Computed values

1. PdIr$_{3}$GeSi$_{3}$ in Pm: DFT-PBEsol E$_{f}$ -0.6 eV atom⁻¹